Crystal	Case	Functional	Remark	IR intensity per cell with the field normal to the surface [km/mol]
amorphous SiO2 with a surface OH density of 4.1 nm⁻²	band of the antisymmetric C-H stretch of CH3 bonded to O (6 modes per cell) at the reacting site before the step O-H* + O-Hf(OMe)3* → (O)2Hf(OMe)2* + MeOH (earlier: Hf(OMe)4 monomer binds at O-H and loses OMe as MeOH), 1.5 nm² cell	rev-vdW-DF2	not checked against measurements; one small patch, and a learned potential made the glass	24